First-principles data

V$_{4}$WC$_{4}$N (R$\bar{3}$m) / hybrid DFT (HSE06) / volume 9.0 Å³ per atom